{"compound": "hydroxyl-terminated wurtzite ZnO(0001) with bridging OH at a surface density of 5.6 nm⁻²", "system": "surface Zn atom (bonded to 4 O; 1.3 Å below the adsorbate-free surface's top heavy atom; one of 2 alike) beside intact adsorbed acetic acid, coverage 0.92 × 10¹⁴ cm⁻²", "method": "r2SCAN ΔSCF on r2SCAN+rVV10 geometries", "remark": "the slab has an unscreened polarization field; at best metastable, as a reacted form is lower; a bond of the surface opens", "ΔBE_final(Zn 2p3/2) vs. substrate peak [eV]": 0.21}